{"compound": "reaction of [Zr(OH)4(H2O)2] with C5H9NO4 in water to give [Zr(C5H8NO4)(OH)3(H2O)] and 2 H2O", "system": "ligand, in any protonation state: L-glutamate", "method": "ωB97M-V/SMD//B3LYP-D4 with 12 explicit outer waters", "remark": "not checked against measurements, and ωB97M-V/SMD's mean absolute error on binding constants is 2.5 log units", "log K at 25 °C": 5.0, "ΔG° of reaction at 25 °C [kJ/mol]": -28.6}